| formula | case | functional | remark | result |
|---|---|---|---|---|
| In-site-doped InSb (F-43m) with 9.0×10²⁰ Cd atoms per cm³ (6.25% of that sublattice) | neutral dopants in a periodic supercell, undoped r2SCAN+rVV10 lattice parameters | r2SCAN | not checked against measurements | mean Δa/a<sub>0</sub> (free cell) -0.112 %; linear lattice strain per unit dopant concentration -1.25 Å³; theoretical lattice-strain component of ΔE<sub>g</sub> upon doping 0.021 eV |
| substitutionally O-doped InAlP<sub>2</sub> (P-4m2, 6.25% of P sites, 1.4×10²¹ cm⁻³) | neutral dopants arranged periodically in an ordered alloy, cell fixed to the undoped r2SCAN cell | r2SCAN | not checked against measurements | mean Δa/a<sub>0</sub> (free cell) -0.687 %; c-axis lattice strain upon cell relaxation 1.145 %; strain normal to the c axis if the cell were allowed to relax -1.604 %; linear lattice strain per unit dopant concentration -5.05 Å³; theoretical lattice-strain component of ΔE<sub>g</sub> upon doping -0.130 eV |
| Fd-3m Ge_(1−x)Ti_x with x = 0.781% (3.4×10²⁰ substitutional Ti atoms per cm³) | neutral dopants in a periodic supercell, undoped r2SCAN lattice parameters | r2SCAN | - | mean Δa/a<sub>0</sub> (free cell) 0.083 %; linear lattice strain per unit dopant concentration 2.44 Å³ |
| Br_S-doped HfS<sub>2</sub> (P-3m1) at 1.04% site fraction, 3.1×10²⁰ Br/cm³ | layered bulk crystal, periodically repeated neutral dopants, lattice parameters fixed at the undoped r2SCAN+rVV10 values | r2SCAN+rVV10 | not checked against measurements | mean Δa/a<sub>0</sub> (free cell) 0.047 %; c-axis lattice strain upon cell relaxation 0.198 %; strain normal to the c axis if the cell were allowed to relax -0.028 %; linear lattice strain per unit dopant concentration 1.53 Å³; theoretical lattice-strain component of ΔE<sub>g</sub> upon doping 0.007 eV |
| InP (F-43m) with 6.25% of the P atoms replaced by As (1.2×10²¹ cm⁻³) | neutral dopants in a periodic supercell, undoped r2SCAN+rVV10 lattice parameters | r2SCAN | not checked against measurements | mean Δa/a<sub>0</sub> (free cell) 0.205 %; linear lattice strain per unit dopant concentration 1.67 Å³; theoretical lattice-strain component of ΔE<sub>g</sub> upon doping -0.036 eV |
| BAs (F-43m) with Zn on 6.25% of the B sites (2.3×10²¹ cm⁻³) | periodic array of neutral dopants, at the undoped r2SCAN lattice | r2SCAN | not checked against measurements | mean Δa/a<sub>0</sub> (free cell) 1.060 %; linear lattice strain per unit dopant concentration 4.64 Å³; theoretical lattice-strain component of ΔE<sub>g</sub> upon doping 0.033 eV |
| F-doped α-Ga<sub>2</sub>O<sub>3</sub> (space group R-3c), 1.04% F on the O sublattice, 6.5×10²⁰ cm⁻³ | neutral dopants in a periodic supercell, undoped r2SCAN lattice parameters | r2SCAN | not checked against measurements | mean Δa/a<sub>0</sub> (free cell) 0.180 %; c-axis lattice strain upon cell relaxation 0.167 %; strain normal to the c axis if the cell were allowed to relax 0.186 %; linear lattice strain per unit dopant concentration 2.77 Å³; theoretical lattice-strain component of ΔE<sub>g</sub> upon doping -0.061 eV |
| HfS<sub>2</sub>(P-3m1):Cl_S 5.56%, 1.7×10²¹ cm⁻³ | layered bulk crystal, periodically repeated neutral dopants, lattice parameters fixed at the undoped r2SCAN+rVV10 values | r2SCAN+rVV10 | not checked against measurements | mean Δa/a<sub>0</sub> (free cell) -0.054 %; c-axis lattice strain upon cell relaxation 0.431 %; strain normal to the c axis if the cell were allowed to relax -0.296 %; linear lattice strain per unit dopant concentration -0.32 Å³; theoretical lattice-strain component of ΔE<sub>g</sub> upon doping -0.001 eV |
| cubic ZnS (F-43m) containing 8.0×10²⁰ cm⁻³ substitutional I on S sites (3.12% site fraction) | neutral dopants in a periodic supercell, undoped r2SCAN lattice parameters | r2SCAN | not checked against measurements; rough, as the carriers share unlike valleys | mean Δa/a<sub>0</sub> (free cell) 0.708 %; linear lattice strain per unit dopant concentration 8.87 Å³; theoretical lattice-strain component of ΔE<sub>g</sub> upon doping -0.098 eV |
| Se-site-doped ZnSe (F-43m) with 3.4×10²⁰ N atoms per cm³ (1.56% of that sublattice) | neutral dopants in a periodic supercell, undoped r2SCAN lattice parameters | r2SCAN | not checked against measurements | mean Δa/a<sub>0</sub> (free cell) -0.336 %; linear lattice strain per unit dopant concentration -9.78 Å³; theoretical lattice-strain component of ΔE<sub>g</sub> upon doping 0.043 eV |
| α-Ga2O3 (R-3c) with Ta on 1.56% of the Ga sites (6.5×10²⁰ cm⁻³) | periodic array of neutral dopants, at the undoped r2SCAN lattice, site symmetry 1 | r2SCAN | not checked against measurements; another form is close in energy, and other methods may prefer it | mean Δa/a<sub>0</sub> (free cell) 0.285 %; c-axis lattice strain upon cell relaxation 0.267 %; strain normal to the c axis if the cell were allowed to relax 0.294 %; linear lattice strain per unit dopant concentration 4.40 Å³; theoretical lattice-strain component of ΔE<sub>g</sub> upon doping -0.096 eV |
| GaAlAs<sub>2</sub>:Be (P-4m2, [Be] = 3.4×10²⁰ cm⁻³, 3.12% of Ga sites) | neutral dopants arranged periodically in an ordered alloy, cell fixed to the undoped r2SCAN cell | r2SCAN | not checked against measurements | mean Δa/a<sub>0</sub> (free cell) -0.132 %; c-axis lattice strain upon cell relaxation -0.101 %; strain normal to the c axis if the cell were allowed to relax -0.147 %; linear lattice strain per unit dopant concentration -3.86 Å³; theoretical lattice-strain component of ΔE<sub>g</sub> upon doping 0.012 eV |